DFT results

Calculations on a (0001) slab of Pd₂Sn₃ (space group P6₃/mmc) (6.5 Å thick) with LDA yield a N(E) within ~0.2 eV of EF of 0.505 states/eV per atom.

With GGA-PBEsol, we obtain for CrIr2Rh (space group I-4m2) a K0 of 324 GPa.

With PET-OMAD-S (machine-learned potential), we obtain for a (010) slab of Y₆Rh₅Cu (space group Cmmm) (21.5 Å thick) a surface energy per unit area of 1.22 J m-2.

Calculations on a neutral As-on-P antisite defect (AsP) (site 1 of 4) in Al₅P₄As (space group Cm) (vs. pure elements, 50 atoms/cell) with GGA-PBEsol yield an E_form of 0.31 eV.

With GGA-PBEsol, we obtain for Co₂NiAg (space group I4/mmm) a N(E) within ~0.4 eV of EF of 1.284 states/eV per atom, a DOS spin polarization near EF of -74.22 % and a largest single-site spin moment (m_max) of 1.745 μ_B.

Calculations on a (112̄0) slab of Ru₂CoNi₂Al₃ (space group R3m) (10.2 Å thick) with r²SCAN yield a N(E) within ~0.2 eV of EF of 0.537 states/eV per atom, a DOS spin polarization near EF of -30.85 % and a largest single-site spin moment (m_max) of 2.225 μ_B.

Calculations on a Li dopant on a Nb site (LiNb) in Nb₃Se₄ (space group P6₃/m) (1-in-12 replacement) with PET-OMat-S (machine-learned potential) yield a substitution energy of 0.15 eV.

With GGA-PBEsol, we obtain for a (110) slab of RuCoCu₂ (space group P4/mmm) (8.8 Å thick) a magnetization M of 0.62 μB/atom.

With GGA-PBEsol, we obtain for SmNi₂Ge₂ (space group I4/mmm) an average volume per atom of 16.3 Å³ per atom.

Calculations on a neutral C-on-N antisite (site 1 of 3) in Ta2V2CN3 (space group P3m1) (32-atom cell, from the pure elements) with vdW-DF2 (remark: doubtful: it includes the strain energy of another functional's geometry) yield an E_form of 1.56 eV.

With vdW-DF-cx, we obtain for In₂Sn₇ (space group P3̄1m) a calculated band gap of 0.00 eV.

Calculations on a W dopant on a Ti site (WTi) in Zr₂Ti₃Ir (space group R3̄m) (1-in-12 replacement) with GGA-PBEsol yield a substitution energy of 0.28 eV.

With PET-OMAD-S (machine-learned potential), we obtain for the (100) surface of Sr2SnSb2 (space group P4/mbm) (12.3 Å film) a surface energy per unit area of 0.42 J m-2.

With SevenNet-0 (machine-learned potential), we obtain for a Hf dopant on a Pd site (HfPd) in L12 PdCu₃ (space group Pm3̄m) (1-in-8 replacement) a substitution energy of 0.43 eV.

Calculations on a Cd dopant on an Ag site (CdAg) in YAgS₂ (space group P3m1) (1-in-9 replacement) with r²SCAN+D3(BJ) yield a substitution energy of 0.85 eV.

Calculations on a neutral vanadium monovacancy (v_V) in Nb₂VMo (space group F4̄3m) (vs. pure elements, 32 atoms/cell) with PET-OMAD-S (machine-learned potential) yield an E_form of 2.99 eV.